Computed values

A neutral missing Sr atom in NiO6PoSr2 [No. 12] (30 atoms/cell) was studied in DFT-r2SCAN, where its avg. 1NN radial relaxation around the defect (+ outward, − inward) equals 0.124 Å and its maximum change in position of a host atom equals 0.233 Å.
Within PET-OMAD-S (machine-learned potential), Ge3Hf4Mo [No. 140] is found to have an elastic stiffness coefficient c44 of 36.74 GPa, a Poisson's ratio ν_H in the Hill approximation of 0.317, a v_L (polycrystal) of 4.293 km/s, a polycrystalline shear wave velocity of 2.224 km/s and a Debye temperature derived from elastic moduli of 285.6 K.
The (0 0 1) surface of AgMg6Pt5 [No. 10] (20.5 Å thick layer) was studied in HISS, where its computed energy gap equals 0.00 eV.
A film with its surfaces parallel to the (001) planes of Au4In3Pd2 (slab thickness of about 8 Å, indexed in the ordered cell, In atoms nearest the surface replaced with Sn) was studied in BEEF-vdW, where its DOS within ~0.2 eV of E_F equals 0.357 states/eV per atom.